| Compound | System | Theory | Remark | E_des(etch product) [eV] |
|---|---|---|---|---|
| β-phase ZrF₄(100) | reaction Zr(en)* + 4 F* → Zr vacancy + ZrF4(en)(g) (en = ethylenediamine) at a top Zr atom (originally bonded to 6 F), 1.54 nm² slab cell | ωB97M-V//r2SCAN+rVV10 | not checked against measurements | 4.37 |